DFT results

According to r2SCAN with half a core hole, an O atom (neighbours Ga at 1.89 Å (which has 4 O), In at 2.25 Å (5 O), In at 2.29 Å (5 O), In at 2.36 Å (5 O); 2.66 Å from the defect) at an O vacancy (charge +2; the missing O was bonded to 1 In, 1 Ga and 1 Zn; nearest metals In at 2.2 Å, Zn at 2.7 Å, Ga at 2.8 Å, Zn at 3.0 Å and Zn at 3.2 Å) in amorphous InGaZnO4 of low density (5.24 g/cm³) (1 eV broadening, energy scale calibrated to ZnO's measured peak) (remark: not checked against measurements; a learned potential made the glass) has a cross section at the 1st of 3 maxima in the O K-edge NEXAFS spectrum of 1.01 Mb, an O K-edge XAS intensity at the top of peak 2 of 3 (as a cross section) of 0.77 Mb and an absolute height of the 3rd of 3 oxygen K-edge absorption peaks of 0.89 Mb. At the r2SCAN with a full core hole level, an O atom (neighbours Ga at 1.84 Å (which has 4 O), Ga at 1.93 Å (5 O), Zn at 1.97 Å (4 O)) in amorphous Ga-Zn-O with Ga:Zn = 5:1 (no defects, quench #4, broadening = 1 eV, energy calibrated to expt. ZnO peak) (remark: not checked against measurements; a learned potential made the glass) shows a cross section at the 1st of 5 maxima in the O K-edge NEXAFS spectrum of 1.15 Mb, an O K-edge XAS intensity at the top of peak 2 of 5 (as a cross section) of 1.09 Mb, an absolute height of the 3rd of 5 oxygen K-edge absorption peaks of 0.91 Mb, a photoabsorption cross-section σ at O K-edge peak 4 of 5 of 0.56 Mb and a photoabsorption cross-section σ at O K-edge peak 5 of 5 of 0.40 Mb. At the r2SCAN with half a core hole level, an O atom (neighbours Ga at 1.92 Å (which has 4 O), Ga at 1.97 Å (4 O), In at 2.18 Å (5 O); 2.51 Å from the defect) at an O vacancy (charge +2; the missing O was bonded to 1 In and 2 Ga; nearest metals Ga at 2.3 Å, In at 2.3 Å, Ga at 2.8 Å, Ga at 3.2 Å and Ga at 3.2 Å) in amorphous In-Ga-Zn-O (In:Ga:Zn = 1:3:2) (1 eV smearing, energy calibration from the experimental ZnO peak position) (remark: not checked against measurements; a learned potential made the glass) shows a cross section at the 1st of 5 maxima in the O K-edge NEXAFS spectrum of 1.22 Mb, an O K-edge XAS intensity at the top of peak 2 of 5 (as a cross section) of 0.87 Mb, an absolute height of the 3rd of 5 oxygen K-edge absorption peaks of 0.85 Mb, a photoabsorption cross-section σ at O K-edge peak 4 of 5 of 0.69 Mb and a photoabsorption cross-section σ at O K-edge peak 5 of 5 of 0.71 Mb. According to r2SCAN with half a core hole, an O atom (neighbours Zn at 1.96 Å (which has 4 O), Zn at 2.09 Å (4 O), Zn at 2.10 Å (4 O), In at 2.21 Å (5 O); 3.03 Å from the defect) at an O vacancy (charge +2; the missing O was bonded to 4 Zn; nearest metals Zn at 2.0 Å, Zn at 2.4 Å, Zn at 2.8 Å, Zn at 2.8 Å and Zn at 3.1 Å) in amorphous In-Zn-O with In:Zn = 1:2 (1 eV smearing, energy calibration from the experimental ZnO peak position) (remark: not checked against measurements; a learned potential made the glass; includes a lasting rearrangement of the glass) has a cross section at the 1st of 4 maxima in the O K-edge NEXAFS spectrum of 1.21 Mb, an O K-edge XAS intensity at the top of peak 2 of 4 (as a cross section) of 0.99 Mb, an absolute height of the 3rd of 4 oxygen K-edge absorption peaks of 0.49 Mb and a photoabsorption cross-section σ at O K-edge peak 4 of 4 of 0.50 Mb.